Computed values

1. amorphous multicomponent oxide with In, Ga and Zn cations in a mole ratio of 1:3:6, Zn atom (bonded to 4 O; 2.56 Å from the defect) at interstitial H (charge -1; as a hydroxyl; nearest metals Zn at 2.4 Å, Zn at 2.5 Å, Zn at 2.6 Å, Ga at 2.6 Å and Zn at 3.0 Å): HSE06 on r²SCAN geometries (remark: such values missed their lab check; a learned potential made the glass; metals trap two of the electrons, and in HSE06 such forms are almost never as stable as charge +1; includes a lasting rearrangement of the glass) quadrupole coupling C_Q of ⁶⁷Zn 22.8 MHz
2. bixbyite In2O3 (space group Ia-3, #206), substitutional iridium impurity at the indium site (Ir_{In}), charge 0, on the In site with 6 O at 2.18 Å, atom: O with 1 Ir at 2.09 Å and 3 In at 2.16 to 2.22 Å, 2.1 Å from the defect: r2SCAN meta-GGA Bader charge of O (ground state) -1.18 e, change in the Bader charge of O (from the perfect crystal) 0.11 e
3. bare m-HfO2(001) surface, C atom (bonded to 3 H and C) of intact adsorbed EtSH, adsorbate coverage of 0.95 per nm²: PBEsol ΔSCF on r²SCAN+rVV10 geometries (remark: not checked against measurements; the surface is metastable, as it has a lower form; at best metastable, as a reacted form is lower) core-level C 1s binding-energy shift (relative to C bonded to 3 H and C in gaseous EtSH) -0.23 eV
4. amorphous Ta2O5 with 4.7 OH per nm², reaction HfCp(NMe2)3 → Hf(C5H5)(NMe2)2* + NMe2* (HfCp(NMe2)3 = (cyclopentadienyl)tris(dimethylamido)hafnium), 1.27 nm² cell: r²SCAN+rVV10 (remark: one patch of a glass that a learned potential made; the slab has a lower form) Hf-O distance at the transition state (a bond that the reaction forms) 2.10 Å, N-Ta distance at the transition state (a bond that the reaction forms) 2.02 Å, Hf-N distance at the transition state (a bond that the reaction breaks) 3.03 Å, lower bound on the transition state's imaginary frequency 55 cm-1